Calculated properties

RuCl2(CO) adsorbed on N-precovered Ru(0001) with 5.9 N atoms per nm², simulation cell of 1.02 nm² in the surface plane
functional: rev-vdW-DF2
remark: this method missed its lab check on clean surfaces; the layer rearranges into a higher form than its reference, and a lower one may exist
formation energy relative to Ru(s), CH4(g), H2O(g), HCl(g) and H2(g): 0.48 eV